Within r2SCAN, CrMnSi2 [P21] is found to have an elastic constant (C11) of 395 GPa, an elastic constant (C12) of 104 GPa, an elastic constant (C13) of 99.9 GPa, an elastic constant (C22) of 381 GPa, an elastic constant (C23) of 102 GPa and an elastic constant (C33) of 394 GPa.

Within r2SCAN+rVV10, hexagonal Y6AlTe2 [P-62m] is found to have a mean Bader basin volume (Y) of 21.7 Å³, a mean Bader basin volume (Al) of 38.4 Å³ and a mean Bader basin volume (Te) of 40.8 Å³.

Within r2SCAN+rVV10 shifted to the HSE06 gap, tetragonal C10H8CdN2O4S [P-421m] is found to have a refractive index at long wavelengths of 1.75, an electronic permittivity of 3.06, a refractive index at 589 nm of 1.79, a birefringence at long wavelengths of 0.224, a birefringence at 589 nm of 0.259 and a Abbe number of 24.

The 119Sn Mössbauer spectrum of triclinic BaSn2VF8 [P-1] was studied in r2SCAN, where its isomer shift against CaSnO3 or SnO2 (Sn) equals 3.29 mm/s, its quadrupole splitting (Sn) equals 1.59 mm/s, its field gradient Vzz (Sn) equals -19.1 ×10²¹ V/m² and its field gradient's asymmetry (Sn) equals 0.19.

Within HSE06, monoclinic BiFe2GaO6 [C2/c] is found to have a theoretical band gap of 3.44 eV.

Within r2SCAN+U+rVV10, orthorhombic NiPNO5 [Pmn21] is found to have a mean Bader basin volume (Ni) of 11.5 Å³, a mean Bader basin volume (P) of 2.8 Å³, a mean Bader basin volume (N) of 10.7 Å³ and a mean Bader basin volume (O) of 15.6 Å³.

Within r2SCAN, tetragonal CaAgSn2 [I4/mmm] is found to have an elastic constant (C11) of 92.7 GPa, an elastic constant (C12) of 26.2 GPa, an elastic constant (C13) of 44.3 GPa, an elastic constant (C33) of 65.7 GPa, an elastic constant (C44) of 31.7 GPa and an elastic constant (C66) of 18.5 GPa.

Within r2SCAN+U, V2SiO4 [Fd-3m] is found to have a field gradient Vzz (O) of 6.78 ×10²¹ V/m², a field gradient's asymmetry (O) of 0.05, a quadrupole coupling size (O) of 4.20 MHz and a highest NQR line (O) of 1.26 MHz.